First-principles data

trirutile ZnTa₂O₆
functional: DFT-HSE06
formation energy: -2.67 eV/atom

Au5In [P4/mmm]
functional: DFT-PBEsol
volume: 17.9 Å³/atom

Na4Y2ScInS8 [C2/m]
functional: DFT-PBEsol
median energy of the optical transitions: 5.454 eV

C₃H₃N₇O₃ [P-1], +1.6% biaxial strain in the (100) plane, other dimensions held
functional: HSE06+D3
mean distance to the nearest neighbour: 1.192 Å
shortest distance from H to its first shell of neighbours: 1.026 Å
longest distance from H to its first shell of neighbours: 1.090 Å

LiSeAsS [Cm], -1% biaxial strain in the (100) plane
functional: HSE06+BSE
median energy of the optical transitions: 1.652 eV

Sr2RhZnN [P4/mmm]
functional: PBEsol+SOC
density of states within about 0.2 eV of the Fermi level: 0.420 states/eV per atom

CrPd₂Rh [P4/mmm]
functional: DFT-PBEsol
formation energy: 0.00 eV/atom

DyCuOSe [P4/nmm], -0.75% biaxial strain in the (100) plane
functional: DFT-PBEsol
density of states within about 0.2 eV of the Fermi level: 1.777 states/eV per atom
spin polarisation near the Fermi level: -98.30 %
largest spin moment on one atom: 4.758 μB
energy relative to the unstrained cell: 3.179 meV/atom
mean in-plane stress, positive in tension: -1.259 GPa